ordered Ge0.75Si0.25O2 [P2, no. 3], -1.5% biaxial strain in the (100) plane / rigid-ion Morse (force field) / strain energy 7.417 meV/atom / half-trace of the in-plane stress tensor (compression negative) -8.913 GPa
ordered KCl0.6Br0.4 [R-3m, no. 166], +3.6% shear strain between [0001] and [11-20] / PET-OMAD-S (machine-learned potential) / strain energy 1.676 meV/atom / shearing stress 0.466 GPa
WCSe, sheet, +0.75% biaxial strain in its plane / PET-OMAD-S (machine-learned potential) / strain energy 0.517 meV/atom / mean in-plane stress (σxx + σyy)/2 (negative in compression) 0.448 N/m
ordered Ga0.5Al0.5BN2 [P3m1, no. 156], -1.5% biaxial strain in the (0001) plane / PBEsol / strain energy 7.189 meV/atom / half-trace of the in-plane stress tensor (compression negative) -9.149 GPa